First-principles data

1. Cu3AsSe2S2 (Cmm2): AM05 volume 19.5 Å³/atom
2. hexagonal InPd2Zr (No. 194): r2SCAN formation energy -0.70 eV/atom
3. tetragonal As2PbZn (No. 122), at 2 GPa: r2SCAN density of states within about 0.2 eV of the Fermi level 0.024 states/eV per atom
4. orthorhombic CuPdV3 (No. 42): vdW-DF2 volume 14.4 Å³/atom
5. rhombohedral K2O8PbSe2 (No. 166): r2SCAN-L calculated smallest direct gap 4.040 eV
6. BaCa3Pb8 (R32): LDA calculated band gap 0.00 eV
7. monoclinic NiPtTe4 (No. 10): r2SCAN+D3(BJ) density of states within about 0.2 eV of the Fermi level 0.473 states/eV per atom
8. AgRu7 (P4/mmm): PBEsol formation energy 0.22 eV/atom